{"compound": "Ta2B", "space_group": "I4/mcm, tetragonal", "system": "(001) facet", "method": "r2SCAN", "work function [eV]": 5.13}